{"formula": "SrLa7", "sg": "Immm, no. 71", "xc": "r2SCAN", "field gradient Vzz (Sr) [×10²¹ V/m²]": 2.90, "field gradient's asymmetry (Sr)": 0.65, "quadrupole coupling size (Sr) [MHz]": 21.4, "highest NQR line (Sr) [MHz]": 3.44}
{"formula": "NaAg(CO3)2", "sg": "R-3", "xc": "r2SCAN", "field gradient Vzz (C) [×10²¹ V/m²]": 2.82, "field gradient's asymmetry (C)": 0.00, "field gradient Vzz (O) [×10²¹ V/m²]": 10.8, "field gradient's asymmetry (O)": 0.76, "quadrupole coupling size (O) [MHz]": 6.66, "highest NQR line (O) [MHz]": 1.83}
{"formula": "Cs6MgCl8", "sg": "Fm-3m, no. 225", "xc": "r²SCAN+rVV10", "field gradient Vzz (Cs) [×10²¹ V/m²]": 9.56, "field gradient's asymmetry (Cs)": 0.61, "quadrupole coupling size (Cs) [MHz]": 0.793, "highest NQR line (Cs) [MHz]": 0.163, "field gradient Vzz (Mg) [×10²¹ V/m²]": 0.00}
{"formula": "Mg3In2Sn3", "sg": "C2, no. 5", "xc": "r2SCAN", "field gradient Vzz (In) [×10²¹ V/m²]": -7.11, "field gradient's asymmetry (In)": 0.48, "quadrupole coupling size (In) [MHz]": 133, "highest NQR line (In) [MHz]": 21.7}
{"formula": "CsBaPuCl6", "sg": "P-31c, no. 163", "xc": "r²SCAN+U", "field gradient Vzz (Cs) [×10²¹ V/m²]": 0.77, "field gradient's asymmetry (Cs)": 0.47, "quadrupole coupling size (Cs) [MHz]": 0.064, "highest NQR line (Cs) [MHz]": 0.013, "field gradient Vzz (Ba) [×10²¹ V/m²]": 5.94, "field gradient's asymmetry (Ba)": 0.14}
{"formula": "LaMgAg2", "sg": "R-3m", "xc": "r2SCAN", "field gradient Vzz (La) [×10²¹ V/m²]": -3.55, "field gradient's asymmetry (La)": 0.00, "quadrupole coupling size (La) [MHz]": 17.7, "highest NQR line (La) [MHz]": 3.79, "field gradient Vzz (Mg) [×10²¹ V/m²]": 1.82, "field gradient's asymmetry (Mg)": 0.00}
{"formula": "KHfCl14", "sg": "P1, no. 1", "xc": "r²SCAN+rVV10", "field gradient Vzz (K) [×10²¹ V/m²]": -0.54, "field gradient's asymmetry (K)": 0.57, "quadrupole coupling size (K) [MHz]": 0.783, "highest NQR line (K) [MHz]": 0.412, "field gradient Vzz (Hf) [×10²¹ V/m²]": 21.2, "field gradient's asymmetry (Hf)": 0.50}
{"formula": "Ca2RhPtZn", "sg": "Imm2", "xc": "r2SCAN", "field gradient Vzz (Zn) [×10²¹ V/m²]": 9.35, "field gradient's asymmetry (Zn)": 0.58, "quadrupole coupling size (Zn) [MHz]": 27.6, "highest NQR line (Zn) [MHz]": 7.83}